formula; symmetry; theory; DOS within ~0.4 eV of EF [states/eV per atom]
La₆PtSe₅; C2/m; PBEsol; 0.586